HF with formic acid, 280 °C, 15000 Pa by B3LYP-D3(BJ) (remark: the pressure is the additive's, beside 1,000 Pa of HF) -> saddle-point energy on oxide with the helper molecule 0.23 eV